| compound | symmetry | functional | remark | result | expt. |
|---|---|---|---|---|---|
| GdNiAs | P63/mmc, No. 194 | PBE | - | largest atomic moment 6.97 μB; magnetisation 1.46 T; size of the spin polarisation at Fermi level 49 %; lead of parallel spins over the best other order 7 meV per magnetic atom | - |
| Na2RuIrO6 | P-1, No. 2 | r2SCAN+rVV10 | - | largest atomic moment 1.34 μB; magnetisation 0.00 T | - |
| CrVMoO7 | R3, No. 146 | r2SCAN+U | - | largest atomic moment 2.34 μB; magnetisation 0.00 T; lead of parallel spins over the best other order -1 meV per magnetic atom | - |
| Sr3MnS5 | P63/m, No. 176 | r2SCAN | - | largest atomic moment 4.33 μB; magnetisation 0.00 T; lead of parallel spins over the best other order -82 meV per magnetic atom | - |
| CaFe2As2 | I4/mmm | r2SCAN | - | largest atomic moment 2.80 μB; magnetisation 0.00 T; size of the spin polarisation at Fermi level 0.0 %; lead of parallel spins over the best other order -140.4 meV per magnetic atom | ordered moment = 0.8 μB (for Fe) |
| Li3Cr2MoO6 | C2/m, No. 12 | r2SCAN+rVV10 | the magnetic order is undecided | largest atomic moment 2.31 μB; magnetisation 0.00 T; lead of parallel spins over the best other order -244 meV per magnetic atom | - |
| Ra2GdWO6 | P63/mmc | r2SCAN+U | the magnetic order is undecided | largest atomic moment 6.79 μB; magnetisation 0.00 T; lead of parallel spins over the best other order 0.0 meV per magnetic atom | - |
| Li3CrH2O2 | Cmmm, No. 65 | PBE0 | - | largest atomic moment 2.22 μB; magnetisation 0.00 T; lead of parallel spins over the best other order -37 meV per magnetic atom | - |